First-principles data

Sc-Hf-In compound Sc2HfIn (P4/mmm), (110)-oriented surface, 4.6 Å thin film by r2SCAN -> calculated energy band gap 0.0 eV
ordered Sr0.5Ca0.5ZnSi(11-20) surface (P-3m1), 10.5 Å thin film by PBEsol -> calculated energy band gap 0.0 eV